DFT results

YHgCd2 (Cmcm, orthorhombic), (110) face by r2SCAN -> work function 4.1 eV
ordered Hf0.75Ti0.25O2 (I-42m, tetragonal) by HSE06 -> static dielectric constant 40